Computed values

formula & space group & case & functional & remark & result \\
\hline
monoclinic hafnium oxide & - & palladium dopant on a hafnium site (Pd$_{\mathrm{Hf}}$), net magnetization 0 μB (q = 0), 1 μB (q = -1) & DD-r2SCAN & the host also self-traps holes; such values missed their lab check & vertical emission energy if radiative (hole capture at charge -1) 1.40 eV; vertical photoionization energy (hole release from charge 0) 3.92 eV \\
a single Au adatom on bare tetragonal W2N(001), of the β-Mo2N type & - & - & RPBE & the same calculation in r2SCAN+rVV10 missed its lab check on metal adatoms; the surface is metastable, as it has a lower form & adsorption energy from the free atom (negative if bound) -3.107 eV \\
gaseous Co(CO)2(NO)(CNMe) & - & name: dicarbonyl(methyl isocyanide)(nitrosyl)cobalt & r2SCAN-D4//ωB97X-D3(BJ) & - & vertical ionization energy 7.77 eV \\
GaN (gallium nitride) & - & rhodium dopant on a gallium site (Rh$_{\mathrm{Ga}}$), net magnetization 0 μB (q = +2), 1 μB (q = +1) & r2SCAN + one-dimensional multiphonon theory with HSE06 coupling & from an extrapolated curve; other routes probably dominate; such values missed their lab check badly, and real capture can be far faster & direct multiphonon capture cross-section at 300 K (electron capture at charge +2) 1.4e-22 cm² \\
fluorine-terminated bixbyite-type In$_{2}$O$_{3}$(111) with a F surface density of 3.4 nm⁻² & - & reaction In(acac)2* + F* + Hacac(g) → In(acac)3* + HF(g) at a top In atom (originally bonded to 3 O and 3 F), surface unit cell of 1.78 nm² & rev-vdW-DF2//r2SCAN+rVV10 & not checked against measurements; a state may be metastable & reaction energy of the ligand's uptake 0.76 eV \\
reaction of the H$_{2}$PO$_{4}$⁻ anion with Ti(OH)$_{3}$–OTi(OH)$_{3}$ (model compound for TiO$_{2}$) that cleaves the Ti–O linkage in water & - & with 3 extra explicit water molecules and 1 M etchant, route where the new group first attaches to the metal & LC-ωPBE-D3(BJ)/SMD//B3LYP-D4 & this method missed its lab check; the metal has fewer neighbors than in many solids, so may react far more easily than its film; the metal may hold too few waters; ωB97M-V's barriers on metals are below measured ones; forms with a further bridge, which can be much lower, were left out & Gibbs energy barrier at 25 °C (largest rise from the reactants or any minimum reached first) 56.2 kJ/mol; log10 of the Eyring rate per bond in s⁻¹ (25 °C, 1 mol/L of etchant) 2.9 \\
gas-phase dissociative ionization e⁻ + ZrMe(OMe) → ZrMe + OCH3⁺ (rearranged) + 2 e⁻ & - & - & CCSD(T)//ωB97X-D3(BJ) & not checked against measurements; a ground state's spin is unsure; spin-contaminated & thermochemical threshold energy at 0 K 12.13 eV \\
intermediate complex in the ligand exchange Al(CH$_{3}$)$_{2}$Cl + BH$_{3}$ → AlH(CH$_{3}$)Cl + BH$_{2}$CH$_{3}$ in the gas phase & - & in the singlet state, with the new bonds and those yet to be cleaved & ωB97X-D3(BJ) & - & B-C distance (bond that the reaction forms) 1.70 Å; B-C Mayer bond order (bond that the reaction forms) 0.81 \\
gas-phase reaction HF + SiCl(OSiH3)3 → HCl + SiF(OSiH3)3 & - & second reactant: a molecular model of a chloride; surface modeled: silica & transition-state theory with Eckart tunneling on CCSD(T)//ωB97X-D3(BJ) & not checked against measurements & log10 of the rate constant in cm³ molecule⁻¹ s⁻¹ (100 °C, high-pressure limit) -31.9; log10 of the rate constant in cm³ molecule⁻¹ s⁻¹ (200 °C, high-pressure limit) -28.1; log10 of the rate constant in cm³ molecule⁻¹ s⁻¹ (300 °C, high-pressure limit) -25.7; log10 of the rate constant in cm³ molecule⁻¹ s⁻¹ (400 °C, high-pressure limit) -23.9 \\
InGaZnO$_{4}$ (IGZO) & P2/m & osmium dopant on a gallium site (Os$_{\mathrm{Ga}}$), cation-ordered structure, lowest-energy configuration for each charge state & HSE06 hybrid DFT & the spin is unsure; not checked against measurements & relaxation volume (charge +1, Fermi level at the valence band top) 6.6 Å³; relaxation volume (charge +1, Fermi level at the conduction band bottom) 10.3 Å³; slope of the formation energy with tensile biaxial strain in the (001) plane (charge +1, Fermi level at the valence band top) 19 meV/%; slope of the formation energy with tensile strain under uniaxial stress along [100] (charge +1, Fermi level at the valence band top) -2 meV/% \\
Mn-doped polar orthorhombic ZrO$_{2}$ (Pca2₁) with Mn on 6.25% of cation sites and charge-compensating vacancies on 3.12% of O sites & - & 0 GPa, Zr$_{30}$Mn$_{2}$O$_{62}$ quasirandom supercell, single configuration, single domain, 1-axis on the long axis, 3-axis on the polarization vector as defined from cubic fluorite & HSE06 hybrid DFT & not checked against measurements & piezoelectric constant d33 -0.7 pm/V; piezoelectric constant d31 -3.7 pm/V; piezoelectric constant d32 -2.9 pm/V; piezoelectric constant d15 -3.8 pm/V; piezoelectric constant d24 6.9 pm/V; piezoelectric constant d33,f of a clamped film (along c) -2.67 pm/V \\
clean TiN(100) & - & reaction RuO4 → RuO3* + O* at a full inhibitor layer of pyridine (bound by pyridine → C5H4N* + ½ H2; 4.5 per nm²), less one molecule per cell,, 10 Pa gas pressure, 1.78 nm² cell & transition-state theory on r2SCAN+rVV10 & not checked against measurements; its electronic state is in doubt; the product can fall back, so it assumes a further step that takes 1 s; with estimated vibrations & log10 of the net rate per site in s⁻¹, ignoring competing reactions (150 °C) -0.2; log10 of the net rate per site in s⁻¹, ignoring competing reactions (250 °C) 0.0; log10 of the net rate per site in s⁻¹, ignoring competing reactions (350 °C) 0.2 \\
amorphous In-Ga-Zn-O (In:Ga:Zn = 1:1:4) & - & O atom (bonded to 1 In, 1 Ga and 1 Zn; 1.59 Å from the defect) at interstitial H (charge +1; as a hydroxyl; nearest metals Zn at 2.5 Å, In at 2.6 Å, Ga at 2.7 Å, In at 2.8 Å and Zn at 2.9 Å) & r2SCAN meta-GGA & such values missed their lab check; a learned potential made the glass & quadrupole coupling C_Q of ¹⁷O -3.40 MHz; field-gradient asymmetry η 0.89 \\
aqueous-phase [Ga(C$_{3}$H$_{4}$N$_{2}$)$_{2}$(H$_{2}$O)$_{4}$]3+ & - & octahedral, singlet, ligand bound by 2 ring N, protonated at ring N ×2; ligand, in any protonation state: pyrazole & ωB97M-V/SMD//B3LYP-D4 with no outer waters & - & intrinsic atomic orbital charge on Ga 1.32 e; mean intrinsic atomic orbital charge per pyrazole ligand 0.35 e; mean intrinsic atomic orbital charge per water ligand 0.25 e; intrinsic atomic orbital charge on the most positive H 0.456 e \\
unpassivated, adsorbate-free Si(001) surface, 2×1 & - & reaction NH3(g) → NH2* + H* (dissociative adsorption) at the two atoms of one dimer (bare Ge and bare Ge), surface cell area 2.36 nm² & r2SCAN+rVV10 & the adsorbed state is at another site & zero-point correction to the activation barrier (from the adsorbed state) -0.21 eV; zero-point correction to the adsorption energy before reaction 0.14 eV \\
gaseous Ge(dmamp) & - & name: (1-dimethylamino-2-methyl-2-propoxo)germanium & ωB97M-V without VV10//ωB97X-D3(BJ) & not checked against measurements & mean static electronic polarizability 18.9 Å³ \\
polar orthorhombic (Pca21) ZrO2 with Y on 6.25% of the cation sites and Nb on 6.25% of the cation sites & - & (001) film at 0% biaxial strain, one quasi-random Zr28Y2Nb2O64 cell & r2SCAN+rVV10 & - & effective coordination number of Y 6.8; mean bond length of Y 2.263 Å; effective coordination number of Zr 6.7; mean bond length of Zr 2.146 Å; effective coordination number of Nb 6.4; mean bond length of Nb 2.042 Å \\
Al(N(CH$_{3}$)$_{2}$)3Cl* → Al(N(CH$_{3}$)$_{2}$)2Cl* + N(CH$_{3}$)$_{2}$* on the Al/Co-terminated CoAl(110) surface & - & - & r2SCAN+rVV10//rev-vdW-DF2 & this method puts whole depositions too far uphill; the slab's lower magnetic state isn't used & reaction energy (each species adsorbed separately) -0.52 eV \\
gaseous NbF5 & - & name: niobium pentafluoride & binary-encounter-Bethe (BEB) theory on Hartree-Fock orbitals with an ωB97M-V threshold & not checked against measurements; Hartree-Fock's electronic state may differ from DFT's & total electron-impact ionization cross section at 20 eV 0.524 Å²; total electron-impact ionization cross section at 30 eV 2.88 Å²; total electron-impact ionization cross section at 50 eV 5.65 Å²; total electron-impact ionization cross section at 70 eV 7.02 Å²; total electron-impact ionization cross section at 100 eV 7.81 Å²; total electron-impact ionization cross section at 200 eV 7.48 Å² \\
I substituting for one Al atom at a depth of 5.8 Å in Al-terminated RuAl(100) & - & - & rev-vdW-DF2 & - & height of I above the clean surface's top atoms -5.75 Å; displacement of I from the lattice site 0.05 Å; distance from I to the nearest Ru 2.59 Å; distance from I to the nearest Al 3.03 Å; Bader charge of I 0.14 e; largest displacement of a host atom 0.15 Å \\
aqueous Si–Si bond cleavage in Si(OH)$_{3}$-SiH$_{3}$ (a cluster model of silicon) by H2O with the assistance of H$_{3}$PO$_{4}$ & - & 3 extra explicit H2O, [etchant] = 1 M, associative pathway & ωB97M-V/SMD//B3LYP-D4 & this method missed its lab check; the change with temperature is unreliable & Gibbs energy barrier at 80 °C (largest rise from the reactants or any minimum reached first) 111.5 kJ/mol; log10 of the Eyring rate per bond in s⁻¹ (80 °C, 1 mol/L of etchant) -3.6; Gibbs energy barrier at 160 °C (largest rise from the reactants or any minimum reached first) 127.3 kJ/mol; log10 of the Eyring rate per bond in s⁻¹ (160 °C, 1 mol/L of etchant) -2.4 \\
N on O's site in amorphous In-Zn oxide (In:Zn = 1:5) & - & - & DD-PBE0 & a learned potential made the glass; not checked against measurements, and a related check on crystals missed; a single hole may be bound too weakly & standard deviation over sites of the effective correlation energy U 0.33 eV \\
amorphous oxide of Ga and Zn in the atomic ratio 5:1 & - & O atom (bonded to 2 Ga and 1 Zn; 3.74 Å from the defect) at interstitial H (charge +1; as a hydroxyl; nearest metals Ga at 2.3 Å, Ga at 2.4 Å, Zn at 2.4 Å, Ga at 2.7 Å and Ga at 2.8 Å) & LAK on r2SCAN geometries & such values missed their lab check; a learned potential made the glass & quadrupole coupling C_Q of ¹⁷O 4.83 MHz \\
Hf$_{0.5}$Zr$_{0.5}$O$_{2}$ (Pca2₁) doped with Ce at 6.25% of the cation sublattice & - & film orientation (111), biaxial strain -2%, alloy model: one Hf$_{15}$Zr$_{15}$Ce$_{2}$O$_{64}$ SQS, domain state: single, tensor axes: 1 = long axis, 3 = P direction from the fluorite reference & r2SCAN+rVV10 & not checked against measurements & elastic constant C44 92 GPa; elastic constant C55 97 GPa; elastic constant C66 134 GPa \\